Crystal  Symmetry  Functional  Remark  Energy of mixing from PtS2 and PtTe2 in the P-3m1 structure [meV/atom]
Pt4Te7S  P3m1, trigonal  r²SCAN+D3(BJ)-ATM+SOC  doubtful: it includes the strain energy of another functional's geometry  27.44